{"formula": "cleavage reaction H₂O₂(a) → 2 OH(a) on the CO-covered Mo(110) facet (12.5 CO per square nanometre)", "case": "1.12 nm² cell", "xc": "RPBE//rev-vdW-DF2", "remark": "no saddle was found on the path", "E_max(proposed path) − E(separately adsorbed products) [eV]": 4.22}
{"formula": "O₃(ads) → O₂(ads) + O(ads) on Ir(211) at a CH₂CHCH₂ precoverage of 1.8 nm⁻²", "case": "1.09 nm² cell", "xc": "rev-vdW-DF2", "remark": "this method missed its lab check on clean surfaces' barriers; no saddle, as the path falls straight to the products", "E_max(proposed path) − E(separately adsorbed products) [eV]": 2.83, "E_max of the proposed path vs. gas-phase reactant [eV]": -3.61}